DFT results

[hybrid DFT (HSE06)] NiPd2, (001) film, about 12 Å thick ({110} on the underlying cubic axes), with Pt for the outermost Pd: density of states within about 0.2 eV of the Fermi level = 0.389 states/eV per atom, spin polarisation near the Fermi level = -41.90 %, largest spin moment on one atom = 1.479 μB